Simulation summary

| Compound | Space group | System | Functional | Density of states within about 0.2 eV of the Fermi level [states/eV per atom] |
|---|---|---|---|---|
| La2IrPd | P4/mmm, #123 | (110) surface plane, 10.1 Å thick film | DFT-r2SCAN | 0.598 |
| HfTiNi2 | - | (11-20) film, about 8 Å thick (on the ordered crystal's own axes) | DFT-r2SCAN | 0.800 |